Compound & Space group & System & Method & Result \\
\hline
YNbO4 & P2/c & - & PBEsol & hole mass (harmonic mean over directions) 1.701 m_e \\
RuNiGeSi & Pm & - & MACE-MPA-0 (machine-learned potential) & volume 13.7 Å³/atom \\
MoRe$_3$ intermetallic & P-6m2 & - & WC & computed band gap 0.00 eV \\
Co$_6$AgIr intermetallic & P-6m2 & superlattice, 1/1 stacking & PET-OMat-S (machine-learned potential) & bulk modulus 167 GPa \\